We ran r²SCAN+D4 on the (100) KLiMgO2 surface (C2/m) (9.3 Å thick) and found that its surface energy is 0.89 J/m2.

When a neutral oxygen monovacancy (V_O) in Ba2CoReO6 (Fm-3m) (simulation box of 40 atoms) is calculated with DFT-PBEsol (remark: not the ground state; doubtful), the total spin moment ms of the cell is 6 Bohr magnetons and the largest local magnetic moment (spin contribution) is 2.246 Bohr magnetons.

When BeZn3Se4 (P-43m) is calculated with AM05+U, the compression modulus is 66 GPa.

We ran TM on Co2Pd3Ni2 (R3m) and found that its mean density of states in a window of roughly ±0.4 eV centred on EF is 1.159 states/eV per atom, its spin polarisation in the vicinity of the Fermi level is -65.60 % and its largest local magnetic moment (spin contribution) is 1.990 Bohr magnetons.